First-principles data

OH-covered SiO₂ (0001) surface (α-quartz model) with 9.7 silanediol-type hydroxyls per nm², counted as OH, etch step (*O)2Si(OH)2 + HF(g) + HF(g) → (*O)SiF(OH)2 + *OH + HF(g) (HF breaking the Si-O back bond, with a second HF as the proton's relay), cell area 1.44 nm² | RPBE//r2SCAN+rVV10 (remark: not checked against measurements) | pre-reaction coadsorption energy of both molecules, negative when bound -0.60 eV | ΔE_rxn (separated reactants → separated products) 0.70 eV | minimum ΔE_rxn over the sites sampled (separated reactants → separated products) 0.07 eV | E(adsorbed products) − E(separated reactants) 0.69 eV